added argon atom in amorphous W2N, in one cell, at the most stable site, with nearby atoms W 2.63, N 2.65, N 2.70, N 2.70, N 2.77, N 2.80, N 2.85, W 3.04, W 3.09, W 3.26, W 3.30, W 3.32, W 3.33 Å away
functional: r2SCAN
remark: a most stable site has a host atom moved to another place, and a lower one may have been missed; a learned potential made the glass
lowest of the three normal-mode frequencies of argon in a rigid host: 173 cm⁻¹
median of the three argon vibration frequencies in the frozen-host approximation: 242 cm⁻¹
Ar vibrational frequency (frozen host, highest of three modes): 272 cm⁻¹